First-principles data

compound & case & method & remark & adsorption energy (negative if bound) [eV] \\
\hline
NMe3 adsorbed on α-cristobalite SiO2(101) with 2.4 OSiMe3 and 2.4 OH per nm² & undissociated, 0.61 molecules/nm² & HSE06-D3//r²SCAN+rVV10 & not checked against measurements; distant slab atoms move, so it may depend on the cell's size; one of several forms of this termination & -0.61 \\